Simulation summary

Formula & Symmetry & System & Functional & Remark & ²⁹Si a_iso [MHz] & ²⁹Si dipolar hyperfine coupling T (A∥ = a_iso + 2T) [MHz] \\
\hline
4H-SiC & P63mc & Ti on Si's site next to interstitial O, 4H polytype, charge -1, spin 1/2, on the quasi-cubic site of Si, about Cs symmetry, nucleus: Si with 4 C at 1.87 to 1.89 Å, 5.21 Å from the atom with the most spin & r2SCAN on HSE06 geometries & this charge is never the stable one; sensitive to the k-mesh; rough, as it's sensitive to the k-mesh; the isotropic part lacks core polarization & -14.3 & -0.81 \\